Simulation summary

Compound, Space group, System, Theory, Formation energy [eV]
ordered Hf0.5Zr0.5N, P-6m2, "neutral N-site vacancy (V_{N}), vs. pure elements, 36 atoms/cell", PET-MAD-S 1.6 (machine-learned potential), 3.82